Computed values

[ωB97X-D3(BJ)] gaseous Zr(OMe)4⁺, doublet, cation of: tetramethoxozirconium: shortest Zr-O distance (center to ligand) = 1.889 Å, longest Zr-O distance (center to ligand) = 2.238 Å, smallest O-Zr-O angle = 103 degrees, largest O-Zr-O angle = 115 degrees
[PBE0-D3(BJ)] gaseous Zr(OMe)4(CO): shortest Zr-O distance (centre to ligand) = 1.930 Å, longest Zr-O distance (centre to ligand) = 1.940 Å, Zr-C distance (centre to ligand) = 2.966 Å, intrinsic atomic orbital charge on the central Zr = 1.57 e, Bader charge on the central Zr = 2.65 e
[PBE0-D3(BJ)] gaseous Zr(OMe)4(SMe2): shortest Zr-O distance (centre to ligand) = 1.927 Å, longest Zr-O distance (centre to ligand) = 1.975 Å, Zr-S distance (centre to ligand) = 2.930 Å, intrinsic atomic orbital charge on the central Zr = 1.56 e, Bader charge on the central Zr = 2.63 e